Task: estimate the r2SCAN+rVV10 shifted to the HSE06 gap result for ordered Cs2Te0.8Se0.2 (space group I4/m, #87).
Answer: calculated E_onset − Eg 0.50 eV, energy at which direct absorption first reaches 10 per micrometre 3.48 eV, direct optical absorption coefficient α at λ = 589 nm 0.00 per μm and photovoltaic efficiency limit of a 0.5 μm film from direct optical transitions 2.8 %

Q: What does DFT-r2SCAN give for C5H4N2O3S2 (space group P-1)?
A: The band gap Eg neglecting spin-orbit coupling (r2SCAN) is 2.30 eV.

Q: What does r2SCAN+rVV10 give for CuYBaTeSe2 (space group Cmcm, #63)?
A: The average volume per atom is 28 Å^3/atom.

Task: estimate the r2SCAN+rVV10 result for Nb2Tl5S4Br9 (space group Immm, #71).
Answer: ΔEf -1.0 eV/atom

Task: estimate the r2SCAN+U+rVV10 result for Mn2Br3F (space group C2/m).
Answer: electron effective mass parallel to the layers 1.5 m₀, electron effective mass for density of states calculations 5.5 m₀, conduction-band effective DOS at 300 K 3.2e+20 cm⁻³, energy separation to the next conduction band of the same spin 0.26 eV, effective mass of a hole (m*h) 1.4 m₀ and in-plane hole effective mass m*h,∥ 0.95 m₀

Task: estimate the DFT-HSE06 result for Mg2PSe (space group R3m, #160).
Answer: calculated bandgap 1.1 eV

Task: estimate the DFT-r2SCAN result for AlAuCu4 (space group C2/m, #12).
Answer: shear modulus 41.4 GPa, Young's modulus 114 GPa, Poisson's coefficient ν 0.38, crystallographic density Dx 10.2 g cm⁻³, bulk modulus 154 GPa and universal elastic anisotropy (AU) 3.1

Q: What does r2SCAN + SOC give for CaTl2P4O12 (space group I-4, #82)?
A: The VB spin splitting is 0.00 meV and the conduction-electron spin splitting is 200 meV.

Q: What does DFT-r2SCAN give for ZrCr5P3 (space group P21/m)?
A: The absorption cross section per particle volume (C_abs/V) for a small sphere immersed in water, 400 to 700 nm is 13 μm²/μm³ and the absorption cross section per particle volume (C_abs/V) for a small sphere immersed in water, 700 to 1350 nm is 3.9 μm²/μm³.

Q: What does DFT-r2SCAN give for Sn2InMg7 (space group I4/mmm, #139)?
A: The absorption cross section per particle volume (C_abs/V) for a small sphere immersed in water, 400 to 700 nm is 7.4 μm²/μm³ and the absorption cross section per particle volume (C_abs/V) for a small sphere immersed in water, 700 to 1350 nm is 3.1 μm²/μm³.

Task: estimate the DFT-r2SCAN result for VTa (space group Cmcm, #63).
Answer: ε″ (interband, 3 eV) 19 and ε″ (interband, 5 eV) 12

Task: estimate the DFT-r2SCAN result for Pt7MnLa2P3 (space group I-4m2, #119).
Answer: number of electrons in occupied 5d states per La atom 2.1, normalized first moment of the occupied La 5d projected density of states about EF -3.67 eV, number of electrons in occupied 4f states per La atom 0.2, normalized first moment of the occupied La 4f projected density of states about EF -2.55 eV, number of electrons in occupied 3d states per Mn atom 5.4 and normalized first moment of the occupied Mn 3d projected density of states about EF -3.18 eV

Task: estimate the DFT-r2SCAN result for NiYGe (space group Pnma, #62).
Answer: Y 4d partial density of states at the Fermi level per eV per Y atom 0.49, Ni 3d partial density of states at the Fermi level per eV per Ni atom 0.61, Ge 4s partial density of states at the Fermi level per eV per Ge atom 0.019 and Ge 4p partial density of states at the Fermi level per eV per Ge atom 0.41

Q: What does r2SCAN + SOC give for Ni7VSb2As2 (space group I4/mmm, #139)?
A: The local orbital moment on V for spin quantisation along the c axis is 0.000 μ_B and the V orbital moment for magnetization along the a axis is 0.002 μ_B.

Task: estimate the DFT-HSE06 result for SnCrBeF6 (space group P1, #1).
Answer: calculated bandgap 4.0 eV

Q: What does DFT-r2SCAN give for AlZn4Ag5 (space group P4/mmm, #123)?
A: The average partial charge on silver by Bader partitioning is -0.48 e, the average partial charge on zinc by Bader partitioning is 0.30 e and the average partial charge on aluminum by Bader partitioning is 1.19 e.

Task: estimate the r2SCAN+U+rVV10 result for Cs2MnGeCl6 (space group Fm-3m).
Answer: average partial charge on cesium by Bader partitioning 0.88 e, average partial charge on manganese by Bader partitioning 1.46 e, average partial charge on germanium by Bader partitioning 1.20 e and average partial charge on chlorine by Bader partitioning -0.74 e

Task: estimate the DFT-r2SCAN result for Al8Pd4Sr (space group I4/mmm, #139).
Answer: product of resistivity and electron mean free path along the least favourable axis 23.4 ×10⁻¹⁶ Ω m²

Task: estimate the r2SCAN+rVV10 result for BiLa2N (space group P4/nmm, #129).
Answer: ε″ (interband, 0.5 eV) 6.7, ε″ (interband, 0.75 eV) 5.5, ε″ (interband, 1 eV) 4.7, ε″ (interband, 1.25 eV) 5.0, ε″ (interband, 1.5 eV) 5.8 and ε″ (interband, 2 eV) 7.6

Q: What does DFT-r2SCAN give for Gd2CaB10O19 (space group C2, #5)?
A: The electron effective mass for density of states calculations is 48 m₀, the conduction-band effective DOS at 300 K is 8.3e+21 cm⁻³, the energy separation to the next conduction band of the same spin is 0.00 eV, the separation between the spin-up and spin-down conduction band minima is 2.10 eV, the effective mass of a hole (m*h) is 26 m₀ and the effective hole mass for density of states calculations is 11 m₀.

Q: What does DFT-HSE06 give for ordered CaI1.5Br0.5 (space group P-3m1, #164)?
A: The calculated bandgap is 4.8 eV.

Q: What does DFT-r2SCAN give for CaYNi4Si4 (space group P4/mmm)?
A: The number of electrons in occupied 4d states per Y atom is 2.3, the normalized first moment of the occupied Y 4d projected density of states about EF is -2.88 eV, the number of electrons in occupied 3d states per Ni atom is 8.9, the normalized first moment of the occupied Ni 3d projected density of states about EF is -2.37 eV, the number of electrons in occupied 3p states per Si atom is 3.2 and the normalized first moment of the occupied Si 3p projected density of states about EF is -3.55 eV.

Q: What does r2SCAN+rVV10 give for InK4Cl5 (space group C2/m, #12)?
A: The average atomic basin volume of potassium from Bader analysis is 21.2 Å3, the average atomic basin volume of indium from Bader analysis is 31.6 Å3 and the average atomic basin volume of chlorine from Bader analysis is 37.9 Å3.

Task: estimate the r2SCAN+rVV10 result for Co(BC4N4)2·2H2O (space group C2, #5).
Answer: number of electrons in occupied 3d states per Co atom 7.2, band center ε_3d − E_VBM of occupied Co states -1.94 eV, number of electrons in occupied 2p states per B atom 2.3, band center ε_2p − E_VBM of occupied B states -7.56 eV, number of electrons in occupied 2p states per C atom 2.3 and band center ε_2p − E_VBM of occupied C states -4.49 eV